antiperovskite Fe$_{3}$RhN by r²SCAN -> formation energy -0.14 eV/atom
BaMg$_{2}$Ir$_{2}$ (P4/nmm, No. 129) by r2SCAN+rVV10 -> formation energy -0.23 eV/atom
HfTi$_{2}$SnC$_{2}$Sb (P2/m, No. 10) by r²SCAN -> formation energy -0.73 eV/atom
AgMg3Pd(PO4)3 (C2/c) by r2SCAN+rVV10 -> formation energy -2.41 eV/atom